G₀W₀@HSE06 with spin-orbit coupling gives tetradymite Bi2Te2S a signed inversion gap at the G0W0 level (negative when bands are inverted) of 0.08 eV, an energy margin of the class assignment at the G0W0 level of 0.08 eV and a persistent inversion energy in the single-shot GW approximation of 0.08 eV. G₀W₀@HSE06 with spin-orbit coupling predicts that In2GeSe (I-42d) has a signed inversion gap at the G0W0 level (negative when bands are inverted) of 0.49 eV, an energy margin of the class assignment at the G0W0 level of 0.49 eV and a persistent inversion energy in the single-shot GW approximation of 0.49 eV. G₀W₀@HSE06 with spin-orbit coupling predicts that Li2CdGe (P6_3/mmc) has a signed inversion gap at the G0W0 level (negative when bands are inverted) of 0.32 eV and an energy margin of the class assignment at the G0W0 level of 0.32 eV. G₀W₀@HSE06 with spin-orbit coupling predicts that rhombohedral Sb2Te3 (R-3m) has a signed inversion gap at the G0W0 level (negative when bands are inverted) of 0.08 eV, an energy margin of the class assignment at the G0W0 level of 0.08 eV and a persistent inversion energy in the single-shot GW approximation of 0.08 eV. G₀W₀@HSE06 with spin-orbit coupling predicts that Sb2SeBr (R-3m) has a signed inversion gap at the G0W0 level (negative when bands are inverted) of 0.13 eV, an energy margin of the class assignment at the G0W0 level of 0.13 eV and a persistent inversion energy in the single-shot GW approximation of 0.13 eV. G₀W₀@HSE06 with spin-orbit coupling predicts that LiTaNb2N4 (Pbcn) has a signed inversion gap at the G0W0 level (negative when bands are inverted) of 0.53 eV, an energy margin of the class assignment at the G0W0 level of 0.53 eV and a persistent inversion energy in the single-shot GW approximation of 0.53 eV. G₀W₀@HSE06 with spin-orbit coupling predicts that AgHg2GaTe4 (I-42m) has a signed inversion gap at the G0W0 level (negative when bands are inverted) of 0.49 eV, an energy margin of the class assignment at the G0W0 level of 0.49 eV and a persistent inversion energy in the single-shot GW approximation of 0.49 eV. G₀W₀@HSE06 with spin-orbit coupling predicts that CdZnGe2As4 (I-4) has a signed inversion gap at the G0W0 level (negative when bands are inverted) of 0.76 eV, an energy margin of the class assignment at the G0W0 level of 0.76 eV and a persistent inversion energy in the single-shot GW approximation of 0.76 eV. G₀W₀@HSE06 with spin-orbit coupling gives kawazulite (Bi2Te2Se) a signed inversion gap at the G0W0 level (negative when bands are inverted) of -0.33 eV, an energy margin of the class assignment at the G0W0 level of 0.33 eV and a persistent inversion energy in the single-shot GW approximation of -0.33 eV. G₀W₀@HSE06 with spin-orbit coupling gives indium antimonide (InSb) (R-3m) a signed inversion gap at the G0W0 level (negative when bands are inverted) of 0.10 eV, an energy margin of the class assignment at the G0W0 level of 0.10 eV and a persistent inversion energy in the single-shot GW approximation of 0.10 eV. G₀W₀@HSE06 with spin-orbit coupling predicts that Sb2Te2S (R-3m) has a signed inversion gap at the G0W0 level (negative when bands are inverted) of 0.14 eV and an energy margin of the class assignment at the G0W0 level of 0.14 eV. G₀W₀@HSE06 with spin-orbit coupling gives La2PtBiSb (P-6m2) a signed inversion gap at the G0W0 level (negative when bands are inverted) of -0.32 eV, an energy margin of the class assignment at the G0W0 level of 0.32 eV and a persistent inversion energy in the single-shot GW approximation of -0.32 eV. G₀W₀@HSE06 with spin-orbit coupling predicts that Sr2AgCdSnBi (P3m1) has a signed inversion gap at the G0W0 level (negative when bands are inverted) of -0.06 eV, an energy margin of the class assignment at the G0W0 level of 0.06 eV and a persistent inversion energy in the single-shot GW approximation of -0.06 eV. G₀W₀@HSE06 with spin-orbit coupling predicts that germanium (Ge) has a signed inversion gap at the G0W0 level (negative when bands are inverted) of 0.89 eV and an energy margin of the class assignment at the G0W0 level of 0.89 eV. G₀W₀@HSE06 with spin-orbit coupling gives CaSn3Te4 (Pm-3m) a signed inversion gap at the G0W0 level (negative when bands are inverted) of 0.24 eV and an energy margin of the class assignment at the G0W0 level of 0.24 eV. G₀W₀@HSE06 with spin-orbit coupling predicts that Pb3SnTe4 (P4/mmm) has a signed inversion gap at the G0W0 level (negative when bands are inverted) of -0.01 eV, an energy margin of the class assignment at the G0W0 level of 0.01 eV and a persistent inversion energy in the single-shot GW approximation of 0.00 eV. G₀W₀@HSE06 with spin-orbit coupling predicts that HfTi4Se10 (P-3m1) has a signed inversion gap at the G0W0 level (negative when bands are inverted) of 0.53 eV, an energy margin of the class assignment at the G0W0 level of 0.53 eV and a persistent inversion energy in the single-shot GW approximation of 0.53 eV. G₀W₀@HSE06 with spin-orbit coupling gives BiInTe3 (P2_1/m) a signed inversion gap at the G0W0 level (negative when bands are inverted) of 0.89 eV and an energy margin of the class assignment at the G0W0 level of 0.89 eV. G₀W₀@HSE06 with spin-orbit coupling predicts that rhombohedral antimony triselenide (R-3m) has a signed inversion gap at the G0W0 level (negative when bands are inverted) of 0.29 eV and an energy margin of the class assignment at the G0W0 level of 0.29 eV. G₀W₀@HSE06 with spin-orbit coupling predicts that gray arsenic (R-3m) has a signed inversion gap at the G0W0 level (negative when bands are inverted) of -2.10 eV, an energy margin of the class assignment at the G0W0 level of 0.47 eV and a persistent inversion energy in the single-shot GW approximation of 0.00 eV. G₀W₀@HSE06 with spin-orbit coupling predicts that CaAuSb (P6_3/mmc) has a signed inversion gap at the G0W0 level (negative when bands are inverted) of -0.96 eV, an energy margin of the class assignment at the G0W0 level of 0.96 eV and a persistent inversion energy in the single-shot GW approximation of -0.96 eV. G₀W₀@HSE06 with spin-orbit coupling predicts that LaCdAsO (P4/nmm) has a signed inversion gap at the G0W0 level (negative when bands are inverted) of 2.07 eV and an energy margin of the class assignment at the G0W0 level of 2.07 eV. G₀W₀@HSE06 with spin-orbit coupling gives Bi2Sb2S3 (R-3m) a signed inversion gap at the G0W0 level (negative when bands are inverted) of -1.26 eV, an energy margin of the class assignment at the G0W0 level of 0.73 eV and a persistent inversion energy in the single-shot GW approximation of 0.00 eV. G₀W₀@HSE06 with spin-orbit coupling predicts that NaHgAs (P-62m) has a signed inversion gap at the G0W0 level (negative when bands are inverted) of -0.88 eV, an energy margin of the class assignment at the G0W0 level of 0.25 eV and a persistent inversion energy in the single-shot GW approximation of 0.00 eV. G₀W₀@HSE06 with spin-orbit coupling gives chalcopyrite cadmium germanium arsenide (I-42d) a signed inversion gap at the G0W0 level (negative when bands are inverted) of 0.56 eV, an energy margin of the class assignment at the G0W0 level of 0.56 eV and a persistent inversion energy in the single-shot GW approximation of 0.56 eV. G₀W₀@HSE06 with spin-orbit coupling gives zinc blende mercury selenide (F-43m) a signed inversion gap at the G0W0 level (negative when bands are inverted) of -0.32 eV, an energy margin of the class assignment at the G0W0 level of 0.32 eV and a persistent inversion energy in the single-shot GW approximation of 0.00 eV.